Calculated properties

We ran ωB97M-V/C-PCM//B3LYP-D4 on OH⁻-induced Si–N bond scission at the SiF2-NH unit of the silicon nitride model ring SiF2NH(SiH2NH)3 in water (3 further explicit waters, etchant at 1 mol/L, associative path) (remark: this method missed its lab check; ωB97M-V's Si-N barriers are far below those from measured etch rates) and found that its Gibbs energy of activation at 25 °C taken as the largest increase from the reactants or any preceding minimum is 60.3 kJ mol⁻¹ and its log10(k_Eyring/s⁻¹) per bond at 25 °C with 1 mol/L etchant is 2.2.
We ran PBEsol ΔSCF on r2SCAN+rVV10 geometries on a surface O atom (bonded to Si, and to Si of the adsorbate; 0.3 Å below the adsorbate-free surface's top heavy atom; one of 2 alike) beside the adsorbed product of the step O-H* + O-SiH2Me* → (O)2SiHMe* + H2 (earlier: SiH3Me binds at O-H and loses H as H2) on amorphous SiO2 bearing 4.1 OH groups per square nanometer (coverage 0.69 per nm²) (remark: its lab check passed, but had no case like this; one small patch, and a learned potential made the glass; the surface is metastable, as it has a lower form; the product may have lower forms) and found that its E_B(O 1s) (adsorbate-free surface E_vac = 0, calibrated to one experimental line) is 538.18 eV and its O 1s chemical shift referenced to the substrate's own O 1s line is 0.02 eV.